Sn in −1% strained Si(001) in the presence of F (Δμ = −0.27 eV) by LDA => surface free energy γ$_s$ 0.946 J/m², critical Δμ for surface clearing -0.700 eV, distance in μ from phase coexistence 0.047 eV, seg. energy -0.0950 eV